Computed values

formula  symmetry  method  bulk modulus B$_{0}$ [GPa]  experimental value
Au  -  PBE  141  bulk modulus 171 GPa (isothermal)
Na$_{2}$BiNbO$_{6}$  R3  SevenNet-l3i5+D3(BJ) (machine-learned potential)  125  -
HgInAlTe4  I-4  MACE-MPA-0 (machine-learned potential)  26  -
ZnN$_{2}$H$_{4}$S  P2$_{1}$  PBEsol  29  -